Simulation summary

formula, symmetry, case, method, remark, surface energy per unit area [J/m2], experiment
ordered Ga0.5Al0.5P0.5Sb0.5, R3m, "(11-20) surface plane, 6.2 Å slab", PBEsol, doubtful: it includes the strain energy of another functional's geometry, 0.70, -
PdSeS, Pca21, "(100) surface plane, 5.7 Å slab", PBE, doubtful: it includes the strain energy of another functional's geometry, 0.62, -
WZ GaAs, -, "(11-20) surface plane, 8.0 Å slab", r²SCAN, doubtful: it includes the strain energy of another functional's geometry, 0.62, "GaAs (F-43m): surface energy = 0.76 J/m² ((110) face, fracture surface energy)"
zinc-blende GaP, F-43m, "(110) surface plane, 7.7 Å slab", PBEsol, -, 0.87, "surface energy = 1.9 J/m² (zinc-blende, (110) face)"
TiFeSb4, I422, "(100) surface plane, 13.3 Å slab", SevenNet-l3i5 (machine-learned potential), -, 0.18, -
GaAl2NAs2, Imm2, "(100) surface plane, 5.7 Å slab", LDA, doubtful: it includes the strain energy of another functional's geometry, 0.91, -
ordered Sn0.5Ge0.5Sb, R3m, "(11-20) surface plane, 9.7 Å slab", PBEsol, -, 0.39, -
W2MoSi6, C222, "(001) surface, 19.9 Å film", PBE, -, 1.96, -
Ga5N2P2As, R3m, "(11-20) surface plane, 5.4 Å slab", PET-OMAD-S (machine-learned potential), -, 0.65, -
Mg2AuCd, Fm-3m, "(110) surface plane, 4.7 Å slab", MACE-MPA-0 (machine-learned potential), -, 0.58, -
NaIn, Pm-3m, "(110) surface plane, 13.4 Å slab", PET-OMAD-S (machine-learned potential), -, 0.31, -
lautite (CuAsS), Pnma, "(010) surface, 5.6 Å film", WC, doubtful: it includes the strain energy of another functional's geometry, 0.47, -
ZrNbN2, P-6m2, "(11-20) surface plane, 9.2 Å slab", optB88-vdW, doubtful: it includes the strain energy of another functional's geometry, 2.65, -
chalcopyrite AgInS2, -, "(110) surface plane, 8.4 Å slab", revPBE, doubtful: it includes the strain energy of another functional's geometry, 0.26, -
ordered NiGe0.5Si0.5, Pmc21, "(010) surface plane, 16.8 Å slab", PBEsol, doubtful: it includes the strain energy of another functional's geometry, 2.43, -
B2 MgAu, -, "(110) surface plane, 20.8 Å slab", PBEsol, -, 0.96, -
orthorhombic IrSi, -, "(001) surface plane, 12.5 Å slab", PET-MAD-S 1.6 (machine-learned potential), -, 2.16, -
rhombohedral GeTe, -, "(11-20) surface plane, 4.2 Å slab", PW91, -, 0.18, -
ordered In0.4Ga0.4Al0.2As, R3m, "(11-20) surface plane, 6.2 Å slab", r²SCAN, doubtful: it includes the strain energy of another functional's geometry, 0.68, -
B3 AlAs, -, "(110) surface plane, 18.1 Å slab", PBE+D3, doubtful: it includes the strain energy of another functional's geometry, 0.91, -
AgCuO2, C2/m, "(010) surface plane, 8.5 Å slab", SevenNet-l3i5 (machine-learned potential), -, 1.15, -
C40 TaSi2, -, "(0001) surface plane, 6.6 Å slab", PBE, doubtful: it includes the strain energy of another functional's geometry, 2.38, -
AuSn2, Pbca, "(100) surface, 7.1 Å film", PBE, -, 0.52, -
TiS, P-6m2, "(11-20) surface plane, 9.8 Å slab", PBE, -, 1.65, -
CoPdSi2, P21, "(001) surface plane, 13.8 Å slab", PBEsol, -, 1.46, -
ScNbSi4, F222, "(110) surface plane, 6.4 Å slab", PET-OMat-S (machine-learned potential), -, 1.83, -
ScGaAlN3, P3m1, "(11-20) surface, 9.2 Å film", PBEsol, doubtful: it includes the strain energy of another functional's geometry, 2.43, -
CoPdNi, I4mm, "(110) surface, 3.7 Å film", EAM (force field), -, 1.82, -
bcc In, -, "(110) surface plane, 13.5 Å slab", PBE, -, 0.32, "In (I4/mmm): mean surface energy = 0.674 J/m² (high temperature, near melting point)"
ordered In0.5Ga0.25Al0.25As, Cm, "(010) surface plane, 6.3 Å slab", MS2, doubtful: it includes the strain energy of another functional's geometry, 0.69, -
CoNi2, P-3m1, "(0001) surface, 18.0 Å film", PET-OMat-S (machine-learned potential), -, 1.89, -
AuGe2, Fm-3m, "(311) surface plane, 3.7 Å slab", PBEsol, -, 0.84, -